DFT results

Compound, Case, Functional, Remark, Total energy referenced to the polar state [meV per 5-atom cell]
monolayer Ga2Se3 in the α-In2Se3 structure, "at +1% biaxial strain, in a form that is polar, but stacked as AbBaC, on the polar form's lattice", DFT-LDA, not checked against measurements, 10.51
monolayer Ga2S3 in the α-In2Se3 structure, "at -4% biaxial strain, in a form that is polar, but stacked as AbBaC, on the polar form's lattice", DFT (r2SCAN), not checked against measurements, 10.89
1L α-In2Se3, "at +1% biaxial strain, in a form with sixfold metals and the middle anion centred (AbCaB), on the polar form's lattice", r2SCAN+rVV10, not checked against measurements, 128.95
monolayer In2S3 in the α-In2Se3 structure, "at +4% biaxial strain, in a form that is polar, but stacked as AbBaC, on the polar form's lattice", DFT (r2SCAN), not checked against measurements, 2.88